Calculations on Fe2Co3Al (space group P-3m1, #164) (species: N2) with r²SCAN yield an energy released on N2 uptake of 4.17 eV per molecule and a gravimetric N2 uptake in the first step of 4.4 %.

With r²SCAN, we obtain for Zr25Pd3Ge12 (space group P-31m, #162) (species: N2 O2) an energy released on N2 uptake of 7.65 eV per molecule, a gravimetric N2 uptake in the first step of 0.8 %, an energy released on O2 uptake of 11.09 eV per molecule and a gravimetric O2 uptake in the first step of 0.9 %.